[B3LYP-D4/C-PCM with no outer waters] aqueous species Mo(C4H4O6)(H2O)3⁺, octahedral, quartet, ligand bound by 1 alcohol OH and 2 carboxyl O, protonated at alcohol O and coordinated alcohol O; ligand, in any protonation state: L-tartrate: shortest molybdenum–carboxyl oxygen bond length = 2.062 angstrom, maximum Mo–O(carboxyl) bond distance = 2.072 angstrom, Mo–ligand alcohol OH bond length = 2.143 angstrom, shortest Mo–Ow bond distance = 2.149 angstrom, longest Mo–water bond distance = 2.175 angstrom